Calculated properties

RhCl(CO)2* → RhCl(CO)* + CO* on Rh(100) / RPBE//rev-vdW-DF2 (remark: it probably has a faster way to split) / activation barrier relative to the adsorbed reactant: 0.04 eV / transition-state energy relative to the gas-phase reactant: -2.40 eV
elementary step SiH3Cl* → SiH3* + Cl* on CoSi2(111) (Si termination) with CO pre-adsorbed at 3.6 per nm², supercell area of 1.12 nm² / rev-vdW-DF2 (remark: this method missed its lab check on clean surfaces' barriers) / activation barrier relative to the adsorbed reactant: 0.80 eV / transition-state energy relative to the separately adsorbed products: 1.21 eV / transition-state energy relative to the gas-phase reactant: 0.41 eV / E_TS(covered) − E_TS(clean), both relative to the gas phase: -0.05 eV